Calculated properties

At the HISS level, the (001) face of copper bismuth oxide CuBiO3 [P21/c] (8.4 Å thick film) shows a computed bandgap of 2.42 eV.
According to DFT-LDA, the (110) face of intermetallic TiTaWAl [P4mm] (6.9 Å thick film) has a computed bandgap of 0.00 eV.
At the PBEsol+DMFT level, Pt2Ni3 [I4/mmm] shows a computed bandgap of 0.00 eV.
According to HSEsol, the (110) face of magnesium lead selenide MgPb4Se5 [C2/m] (12.0 Å thick film) has a computed bandgap of 1.71 eV.
At the optB88-vdW level, the (11-20) face of intermetallic TiNbMo [P3m1] (4.5 Å thick film) shows a computed bandgap of 0.00 eV.
At the HSE level, a thin film exposing the (10-11) face of intermetallic MgZr2 (≈14 Å thick, Mg → Cd substitution at the outermost Mg sites) shows a computed bandgap of 0.00 eV.
At the HSE level, the potassium sodium iridium hydride K2NaIrH6 [Fm-3m] shows a computed bandgap of 3.86 eV.
According to HSE, the (100) surface of AgHg2AlSe4 [I-42m] (15.0 Å film) has a computed bandgap of 1.56 eV.
According to vdW-DF-C09, BiAsSe3 [R3m] has a computed bandgap of 0.25 eV.
According to HSE, the (100) face of calcium rhodium germanide CaRh2Ge2 [I4/mmm] (4.1 Å thick film) has a computed bandgap of 0.00 eV.
According to GGA-PBEsol, intermetallic CoNi3 [I4/mmm] has a computed bandgap of 0.00 eV.
Measurements on bulk AuAl (monoclinic B31, P21/m) find a band gap of 0 eV (metallic, no gap). At the HSE level, the (100) face of intermetallic AuAl [P4/nmm] (10.6 Å thick film) shows a computed bandgap of 0.00 eV.